First-principles data

compound & symmetry & system & method & remark & result \\
\hline
CoCu$_{5}$Sn$_{6}$(11$\bar{2}$0) slab & R$\bar{3}$ & d$_{slab}$ = 7.0 Å & r²SCAN & - & electronic DOS in a window of about ±0.2 eV centered on the Fermi energy 0.561 states/eV per atom \\
La2Pd2Te & P4/mbm & - & r²SCAN & - & electronic DOS in a window of about ±0.2 eV centered on the Fermi energy 0.316 states/eV per atom \\
BaPdCuSb2 & P4/nmm & (100) surface, 4.7 Å film & PBEsol & doubtful & electronic DOS in a window of about ±0.2 eV centered on the Fermi energy 0.439 states/eV per atom \\
LaPdGaAl2 & - & (100) film, about 9 Å thick ({100} on the underlying tetragonal axes), with In for the outermost Al & BEEF-vdW & - & electronic DOS in a window of about ±0.2 eV centered on the Fermi energy 0.728 states/eV per atom \\
Pd8SbP2 & C2/m & (100) surface, 7.1 Å film & HSEsol & - & electronic DOS in a window of about ±0.2 eV centered on the Fermi energy 0.359 states/eV per atom \\
LaAgGa$_{2}$Al(100) slab & I$\bar{4}$m2 & d$_{slab}$ = 4.3 Å & PBEsol & - & electronic DOS in a window of about ±0.2 eV centered on the Fermi energy 0.621 states/eV per atom \\
Y$_{4}$Ru$_{3}$Ni & - & (100)-oriented slab, parent-cubic {110} orientation, thickness of about 7 Å, with replacement of the outermost nickel by cobalt & PBEsol & doubtful & electronic DOS in a window of about ±0.2 eV centered on the Fermi energy 1.310 states/eV per atom \\
MgYPt$_{4}$Al$_{2}$(11$\bar{2}$0) slab & R$\bar{3}$m & d$_{slab}$ = 10.7 Å & HSE06 & - & electronic DOS in a window of about ±0.2 eV centered on the Fermi energy 0.352 states/eV per atom \\
EuIn$_{4}$ & C2/m & - & HSE06 & - & electronic DOS in a window of about ±0.2 eV centered on the Fermi energy 0.321 states/eV per atom; spin polarisation near the Fermi level 5.03 %; largest local magnetic moment (spin contribution) 7.018 μ_B \\
CaZrP(100) slab & P4/nmm & d$_{slab}$ = 14.4 Å & r²SCAN & - & electronic DOS in a window of about ±0.2 eV centered on the Fermi energy 0.543 states/eV per atom \\
Sc$_{2}$Ag$_{2}$C(11$\bar{2}$0) slab & R$\bar{3}$m & d$_{slab}$ = 9.7 Å & r²SCAN & - & electronic DOS in a window of about ±0.2 eV centered on the Fermi energy 0.477 states/eV per atom \\
Cu3Sn & I4/mmm & - & r2SCAN+SOC & - & electronic DOS in a window of about ±0.2 eV centered on the Fermi energy 0.224 states/eV per atom; mean carrier speed at the Fermi energy 10.18 10⁵ m/s \\
ThIrAl & P-62m & (10-10) surface, 18.5 Å film & r2SCAN+D3(BJ) & - & electronic DOS in a window of about ±0.2 eV centered on the Fermi energy 0.635 states/eV per atom \\
Y$_{5}$CS$_{5}$(010) slab & C2/m & d$_{slab}$ = 8.1 Å & HSE06 & - & electronic DOS in a window of about ±0.2 eV centered on the Fermi energy 0.284 states/eV per atom \\
RhNi$_{3}$(111) slab & Pm$\bar{3}$m & d$_{slab}$ = 4.1 Å & r²SCAN & - & electronic DOS in a window of about ±0.2 eV centered on the Fermi energy 1.086 states/eV per atom; spin polarisation near the Fermi level -73.52 %; largest local magnetic moment (spin contribution) 0.989 μ_B \\
Ba$_{5}$Sr$_{4}$Mg(110) slab & P4/mmm & d$_{slab}$ = 12.3 Å & LDA & doubtful & electronic DOS in a window of about ±0.2 eV centered on the Fermi energy 1.534 states/eV per atom \\
YZnRhGe$_{2}$(100) slab & I$\bar{4}$m2 & d$_{slab}$ = 6.0 Å & r2SCAN+rVV10 & doubtful & electronic DOS in a window of about ±0.2 eV centered on the Fermi energy 0.512 states/eV per atom \\
CaRuP & - & (100)-oriented slab, thickness t ≈ 12 Å (ordered-cell indices), La substitution at the outermost Ca sites & HSE06 & - & electronic DOS in a window of about ±0.2 eV centered on the Fermi energy 0.340 states/eV per atom \\
Zr$_{2}$ZnAl(100) slab & I4/mmm & d$_{slab}$ = 4.3 Å & HISS & - & electronic DOS in a window of about ±0.2 eV centered on the Fermi energy 1.363 states/eV per atom \\
SrAg2Al2 & I4/mmm & - & rev-vdW-DF2 & - & electronic DOS in a window of about ±0.2 eV centered on the Fermi energy 0.490 states/eV per atom \\
CrB-type VB & Cmcm & (100) surface, 9.0 Å film & r²SCAN & - & electronic DOS in a window of about ±0.2 eV centered on the Fermi energy 0.601 states/eV per atom \\
PtGe2 & - & (110) film, about 11 Å thick, with Pd for the outermost Pt & HSE06 & - & electronic DOS in a window of about ±0.2 eV centered on the Fermi energy 0.252 states/eV per atom \\
ZrMoGe(001) slab & Pnma & d$_{slab}$ = 8.3 Å & r²SCAN & - & electronic DOS in a window of about ±0.2 eV centered on the Fermi energy 0.671 states/eV per atom \\
Ca$_{4}$PtAu(101) slab & P4/mmm & d$_{slab}$ = 12.1 Å & vdW-DF-C09 & - & electronic DOS in a window of about ±0.2 eV centered on the Fermi energy 0.358 states/eV per atom \\